Simulation summary

## InGa5N6 in Cm
HSE06@PBE results
computed smallest direct gap: 2.455 eV

## VWSe4, sheet, on the lattice of MoWSe4
WC results
net magnetic moment: 0.07 μB per atom

## Ag5CuSn2 in Pmm2
GGA-PBE results
formation energy: 0.01 eV per atom

## Ga5InP5Sb in P3m1, No. 156
GFN1-xTB (tight binding) results
remark: without LO-TO splitting
highest zone-center phonon frequency: 365 cm⁻¹